Q: What does DFT-PBEsol give for NaNCO (space group R3m) (+1.5% biaxial strain in the (0001) plane)?
A: The orientationally averaged effective hole mass (harmonic average) is 2.508 m_0, the total energy per atom referenced to zero strain is 0.461 meV atom⁻¹ and the direction-averaged in-plane stress σip (positive for tension) is 0.548 GPa.

Q: What does DFT-PBEsol give for ordered AlP0.5Sb0.5 (space group P-4m2, no. 115) (at 2 GPa)?
A: The orientationally averaged effective hole mass (harmonic average) is 0.243 m_0.

Task: estimate the rev-vdW-DF2 result for ordered GeS0.5Te0.5 (space group R3m, no. 160).
Answer: orientationally averaged effective hole mass (harmonic average) 0.220 m_0, Hill-averaged shear modulus GH 24.54 GPa, modulus of elasticity (Hill average) 61.07 GPa, C11 99.00 GPa and C12 27.97 GPa

Task: estimate the DFT-PBEsol result for rhombohedral LaOF.
Answer: orientationally averaged effective hole mass (harmonic average) 2.158 m_0